First-principles data

| crystal | space group | system | theory | remark | result |
|---|---|---|---|---|---|
| tetragonal TaWCo4Al2 | #123 | - | WC | - | DOS near EF (about ±0.2 eV) 0.784 states/eV per atom; spin polarization around the Fermi energy -41.49 %; maximum local spin moment 0.894 Bohr magnetons |
| orthorhombic Sr2Mg2SiGe | #26 | lattice fixed to that of Ba2Mg2SiGe | DFT-HSE06 | - | theoretical minimum direct band gap 0.426 eV; 50th-percentile optical transition energy 2.377 eV |
| rhombohedral In2Al3N3P2 | #160 | +3% uniaxial deformation along [0001] | DFT-r2SCAN | - | lattice constant a 3.489 Å; unit cell dimension c 46.07 Å; crystal density 4.252 g/cm^3; average nearest-neighbor distance ⟨dNN⟩ 2.092 Å; shortest N nearest-neighbour distance 1.917 Å; d_max from N to its first coordination shell 2.178 Å |
| hexagonal ZrAgSn | #189 | - | DFT-PBEsol | doubtful | DOS near EF (about ±0.2 eV) 0.596 states/eV per atom |
| trigonal NaPtO6I | #149 | - | TPSSh | - | theoretical minimum direct band gap 3.274 eV |
| IrRh6Zn | P4/mmm | - | DFT-r2SCAN | - | bulk modulus 264 GPa |
| rhombohedral Sc3Y2Ga2N7 | #160 | at 6 GPa | DFT-r2SCAN | - | theoretical electronic band gap 0.74 eV |
| tetragonal CaFeNiSi2 | #119 | (001) in-plane biaxial strain of -2% | DFT-PBEsol | - | atomic volume 14.4 Å³ per atom |
| monoclinic Fr4NaAg3S4 | #12 | at 1 GPa | DFT-HSE06 | - | theoretical electronic band gap 2.66 eV |
| orthorhombic TaW3S4Se4 | #44 | - | GFN1-xTB (tight binding) | - | atomic volume 17.6 Å³ per atom |
| rhombohedral Cu3VSSe3 | #160 | - | HSE12s | - | bulk modulus 32 GPa |
| monoclinic Ag2CdSiS2Se2 | #5 | - | mBJ | - | directionally averaged hole effective mass (harmonic mean) 1.268 m₀ |